First-principles data

crystal & case & theory & spin-up minus spin-down electron count in the atom's Voronoi cell [electrons] \\
\hline
monoclinic hafnium oxide & tantalum–zirconium complex (Ta_Hf–Zr_Hf), charge 0, spin 1/2, about C1 symmetry, nucleus: Zr with 7 O at 2.04 to 2.28 Å, part of the defect, 3.4 Å from the atom with the most spin & PBEsol on HSE06 geometries & 0.050 \\